| Compound | Symmetry | System | Method | Remark | Formation energy [eV/atom] | lab value |
|---|---|---|---|---|---|---|
| SnSi₂ | I4/mmm | - | GGA-PBE | - | 0.40 | - |
| AgNi₅Sn₂ | Pm | - | LDA | - | -0.12 | - |
| BaSrRu₂O₆ | Imm2 | - | PW91 | doubtful: it includes the strain energy of another functional's geometry | -1.85 | - |
| Sr2HfSnO6 | Fm-3m | - | LDA | - | -3.22 | - |
| Ta₂Nb₄C₃ | C2/m | ordered C2/m structure with 39% unlike-atom pairs | r²SCAN | doubtful: it includes the strain energy of another functional's geometry | -0.64 | - |
| NbTe₂ | P6₃/mmc | - | PBE+D3(BJ) | - | -0.45 | - |
| rock-salt RbCl | Fm-3m | - | PBE+D3(BJ) | - | -2.14 | formation enthalpy = -435.4 kJ/mol (298 K) |
| InAuO | Cmme | - | GGA-PBE | doubtful: it includes the strain energy of another functional's geometry | -0.26 | - |
| KMgBi | P4/nmm | - | PW91 | - | -0.55 | - |
| HgMgS₂ | P3m1 | - | PET-OMat-S (machine-learned potential) | - | -0.76 | - |
| Cu₂Nb₄O₁₁ | C2/m | - | GGA-PBEsol | - | -2.23 | - |
| YZnTlC2 | P-4m2 | - | GGA-PBE | - | 0.83 | - |
| Pb2SnTiO6 | P4mm | - | GGA-PBEsol | - | -1.92 | - |
| Ag₃In₅ | Amm2 | - | GGA-PBE | doubtful: it includes the strain energy of another functional's geometry | 0.06 | - |
| MnFePtAl | F-43m | - | RPBE | doubtful: it includes the strain energy of another functional's geometry | -0.40 | - |
| Sn₂Si₃C₄Ge | R3m | - | optB88-vdW | - | 0.30 | - |